1. HfSn2O6 (space group Cmmm): r2SCAN meta-GGA G 101 GPa, Young's modulus E 262 GPa
2. KY2ThSb2Te2 (space group R-3m): r2SCAN+rVV10 G 27 GPa, Young's modulus E 68 GPa